Calculated properties

r²SCAN gives a Si–Ge defect pair (Si_Zr–Ge_Zr) in baddeleyite (ZrO2) (charge state -2) (remark: such values missed their lab check) an initial-state shift in O 1s core-electron binding energy (ΔCEBE) from its perfect-crystal value, for a single atom 0.5 Å from the defect center of -0.36 eV, an initial-state shift in O 1s core-electron binding energy (ΔCEBE) from its perfect-crystal value, for a single atom 2.5 Å from the defect center of -0.15 eV, an initial-state shift in O 1s core-electron binding energy (ΔCEBE) from its perfect-crystal value, for a single atom 2.7 Å from the defect center of 0.23 eV, an oxygen 1s initial-state core-level shift (CLS) in binding energy with respect to the pristine crystal, for the one atom with the lower value among 2 inequivalent types 2.8 Å from the center of the defect of -0.89 eV, an initial-state ΔEB(O 1s) w.r.t. perfect crystal (one atom at r = 2.8 Å from defect center, higher-valued of 2 site types at this r) of -0.13 eV and an initial-state shift in O 1s core-electron binding energy (ΔCEBE) from its perfect-crystal value, for a single atom 2.9 Å from the defect center of 0.16 eV.
r²SCAN predicts that a vacancy–Ta defect pair (v_Zr–Ta_Hf) in ordered Hf0.5Zr0.5O2 [Pc, monoclinic] (defect with net charge -1 in the polar orthorhombic polymorph, (001) planes occupied alternately by hafnium and zirconium) (remark: such values missed their lab check) has an initial-state shift in O 1s core-electron binding energy (ΔCEBE) from its perfect-crystal value, for a single atom 4.8 Å from the defect center of -0.07 eV.